[HSE06] CuInO8W2 (C2/c, #15), indium-on-tungsten antisite (In_W) (remark: further charges may be stable): charge-state transition level (2−/−) referenced to the VBM = 0.90 eV, charge-state transition level (2−/−) under the CBM = 0.79 eV, charge-state transition level (3−/2−) referenced to the VBM = 1.47 eV, charge-state transition level (3−/2−) under the CBM = 0.21 eV
[r²SCAN with HSE06 band edges] O9P2Th2 (Cmce, #64), carbon substituting for oxygen (C_O), at (x, y, z) = (0.17, 0.18, 0.42), Wyckoff 16g (remark: further charges may be stable): charge-state transition level (2+/4+) referenced to the VBM = 1.79 eV, charge-state transition level (2+/4+) under the CBM = 5.16 eV, charge-state transition level (+/2+) referenced to the VBM = 2.68 eV, charge-state transition level (+/2+) under the CBM = 4.27 eV, charge-state transition level (0/+) referenced to the VBM = 3.36 eV, donor ionization energy (0/+) = 3.59 eV
[HSE06] chalcopyrite As2CdGe (I-42d, #122), indium substituting for cadmium (In_Cd): charge-state transition level (0/+) referenced to the VBM = 0.52 eV, donor ionization energy (0/+) = 0.00 eV
[r²SCAN with HSE06 band edges] hexagonal Ga2S3, zinc substituting for gallium (Zn_Ga), 6a site at (0.01, 0.33, 0) (remark: further charges may be stable): acceptor ionization energy (−/0) = 0.80 eV, charge-state transition level (−/0) under the CBM = 2.13 eV
[HSE06] Bi2CaO9Ta2 (Cmc2_1, #36), nitrogen substituting for oxygen (N_O), at (0.09, 0.45, 0.15) on the 8b Wyckoff position: charge-state transition level (2+/3+) referenced to the VBM = 0.34 eV, charge-state transition level (2+/3+) under the CBM = 3.91 eV
[HSE06] KSb (P2_1/c, #14), interstitial hydrogen atom (H_i): charge-state transition level (−/+) referenced to the VBM = 0.83 eV, charge-state transition level (−/+) under the CBM = 0.40 eV
[r²SCAN+rVV10 with HSE06 band edges] Al2SbAs (I-42d), O on Sb's site (remark: further charges may be stable): charge-state transition level (−/+) referenced to the VBM = 0.92 eV, charge-state transition level (−/+) under the CBM = 0.91 eV
[r²SCAN] Si-I, oxygen-aluminum pair (O_i–Al_Si): charge-state transition level (−/+) referenced to the VBM = -0.02 eV